Calculated properties

Mg at the Σ3 (112)[1-10] symmetric tilt grain boundary (coherent twin) in bcc Mo, on Mo sites, solute coverage 8.22 atoms/nm² by r²SCAN + Landauer transport (remark: this method missed its lab check on pure metals' clean boundaries; the solute hardly binds there; the solute's site lies off the boundary plane; the solute changed the boundary's structure; may not be converged) → specific resistance added to the clean boundary's 0.396 fΩ m², specific resistance 1.06 fΩ m², mean electron reflection probability 55.9 %, Landauer conductance per area 0.5292 ×10¹⁵ S/m²
Ti-decorated (21-31) twin boundary of hcp-Ru, on Ru sites, solute coverage 3.21 atoms/nm² by r²SCAN + Landauer transport (remark: this method missed its lab check on pure metals' clean boundaries; may not be converged) → specific resistance added to the clean boundary's 0.109 fΩ m², specific resistance 0.877 fΩ m², mean electron reflection probability 57.0 %, Landauer conductance per area 0.6508 ×10¹⁵ S/m²
S-for-Ru substitution at the Σ7 [-111] (321) symmetrical tilt GB of RuAl (CsCl prototype), 1.0 solute atoms/nm² by LAK + Landauer transport (remark: the same calculation in r2SCAN missed its lab check on pure metals' clean boundaries; may not be converged) → specific resistance added to the clean boundary's 0.090 fΩ m², specific resistance 1.26 fΩ m², mean electron reflection probability 63.3 %, Landauer conductance per area 0.5004 ×10¹⁵ S/m²
Cu solute at the Rh Σ5(310)[001] STGB (fcc), on Rh sites, solute coverage 1.09 atoms/nm² by PBEsol + Landauer transport (remark: the same calculation in r2SCAN missed its lab check on pure metals' clean boundaries; may not be converged) → specific resistance added to the clean boundary's 0.009 fΩ m², specific resistance 0.552 fΩ m², mean electron reflection probability 56.5 %, Landauer conductance per area 1.023 ×10¹⁵ S/m²
Si at the Σ17 (410)[001] symmetric tilt grain boundary in fcc Cu, on Cu sites, solute coverage 3.79 atoms/nm² by PBEsol + Landauer transport (remark: the same calculation in r2SCAN missed its lab check on pure metals' clean boundaries; may not be converged) → specific resistance added to the clean boundary's 0.164 fΩ m², specific resistance 0.292 fΩ m², mean electron reflection probability 25.0 %, Landauer conductance per area 0.8543 ×10¹⁵ S/m²